Simulation summary

[ωB97M(2)//PBE0-D3(BJ)] the gas-phase reaction Si5H12 + H2O → Si(SiH3)3(OH) + SiH4 (remark: not checked against measurements; the barrier from the reactants' complex may be much higher): activation enthalpy at 298 K (one step, from separated reactants) = 185.6 kJ/mol
[ωB97M(2)//PBE0-D3(BJ)] gas-phase reaction HfCl3(NEtMe) → HfCl3(NHMe) + C2H4 (remark: not checked against measurements): activation enthalpy at 298 K (one step) = 330.1 kJ/mol